Formula, Case, Theory, Remark, Result
amorphous SiO2 with 4.1 OH per nm², "reaction [C4H12NSi]* + RuCpEt(CO)2 → [C4H12NSi]Ru(C5H5)Et(CO)* + CO (RuCpEt(CO)2 = dicarbonyl(cyclopentadienyl)(ethyl)ruthenium) at a full inhibitor layer of bis(dimethylamino)dimethylsilane (bound by SiMe2(NMe2)2 + H* → SiC4H12N* + C2H7N; 2.1 per nm²), 1.45 nm² cell", r²SCAN+rVV10, not checked against measurements; one patch of a glass that a learned potential made; the slab has a lower form, reaction energy (from the separated reactants to the adsorbed products) 0.96 eV; reaction energy (from the separated reactants to the separated products) 1.14 eV
"TiN (100), bare", "reaction [C2H5S]* + Ru(EtCp)2 → EtCp* + [C2H5S]Ru(EtCp) (Ru(EtCp)2 = bis(ethylcyclopentadienyl)ruthenium) at a full inhibitor layer of diethyl sulfide (bound by Et2S → C2H5S* + C2H5*; 2.2 per nm²), lateral cell area 1.78 nm², under 10 Pa of gas", transition-state theory on r²SCAN+rVV10, "not checked against measurements; an unconfirmed saddle; the product can fall back, so it assumes a further step that takes 1 s; the separated products may be too high; with estimated vibrations", "log10 of the net rate per site in s⁻¹, ignoring competing reactions (150 °C) -21.7; log10 of the net rate per site in s⁻¹, ignoring competing reactions (250 °C) -20.1; log10 of the net rate per site in s⁻¹, ignoring competing reactions (350 °C) -17.1"
bare W(110), "reaction [C3H2N2]H* + HfCl4 → [C3H2N2]HfCl3* + HCl at a full inhibitor layer of imidazole (bound by imidazole → C3H3N2* + ½ H2; 6.1 per nm²), 1.48 nm² cell, gas at 10 Pa", transition-state theory on optB88-vdW//r²SCAN+rVV10, not checked against measurements; with estimated vibrations, Arrhenius activation energy of the reaction from the adsorbed state (250 °C) 2.29 eV; log10 of the rate constant of the reaction from the adsorbed state in s⁻¹ (250 °C) -9.0; log10 of the reverse rate constant in s⁻¹ (250 °C) 10.6; log10 of the reaction probability per collision (250 °C) -17.0
bare amorphous HfO2, "reaction [C6H6N]* + Ru(tmm)(CO)3 → [C6H6N]Ru(tmm)(CO)2* + CO (Ru(tmm)(CO)3 = tricarbonyl(trimethylenemethane)ruthenium) at a full inhibitor layer of aniline (bound by aniline → C6H6N* + H*; 1.7 per nm²), less one molecule per cell,, 1.19 nm² cell, gas at 10 Pa", transition-state theory on rev-vdW-DF2//r²SCAN+rVV10, not checked against measurements; an unconfirmed saddle; one patch of a glass that a learned potential made; the reference layer relaxed to a lower form; with estimated vibrations, log10 of the rate constant of the reaction from the adsorbed state in s⁻¹ (250 °C) -2.3
"Ru (10-10), bare", "reaction MoO2Cl2 → MoO2Cl* + Cl* at a full inhibitor layer of aniline (bound by aniline → C6H6N* + ½ H2; 3.3 per nm²), lateral cell area 0.92 nm², under 10 Pa of gas", transition-state theory on rev-vdW-DF2//r²SCAN+rVV10, "not checked against measurements; an unconfirmed saddle; its electronic state is in doubt; r2SCAN+rVV10's magnetism here may be an artefact; the inhibitors move aside, over an unknown barrier; the product can fall back, so it assumes a further step that takes 1 s; with estimated vibrations", "log10 of the net rate per site in s⁻¹, ignoring competing reactions (250 °C) -11.3; log10 of the net rate per site in s⁻¹, ignoring competing reactions (400 °C) -11.8; log10 of the net rate per site in s⁻¹, ignoring competing reactions (550 °C) -12.1"
"Cu (111), bare", "reaction Ru(chd)(CO)3 → Ru(CO)3* + chd* (Ru(chd)(CO)3 = tricarbonyl(1,3-cyclohexadiene)ruthenium) at a full inhibitor layer of acetylacetone (enol) (bound by Hacac → C5H7O2* + ½ H2; 2.7 per nm²), cell footprint 1.48 nm²", rev-vdW-DF2//r²SCAN+rVV10, "not checked against measurements; the inhibitors move aside, over an unknown barrier", reaction energy (from the separated reactants to the adsorbed products) -0.32 eV
"Mo (110), bare", "MoF6 adsorbed on a full inhibitor layer of pyridine (bound by pyridine → C5H4N* + ½ H2; 4.6 per nm²), cell footprint 1.54 nm²", transition-state theory on rev-vdW-DF2//r²SCAN+rVV10, "not checked against measurements; each molecule is taken to wait as the bound ion; the adsorbed precursor is ionized, so this holds only at about one per cell; with estimated vibrations", Arrhenius activation energy of molecular desorption (400 °C) 1.84 eV; log10 of the rate constant of molecular desorption in s⁻¹ (250 °C) -2.4; log10 of the rate constant of molecular desorption in s⁻¹ (400 °C) 1.5; log10 of the rate constant of molecular desorption in s⁻¹ (550 °C) 4.0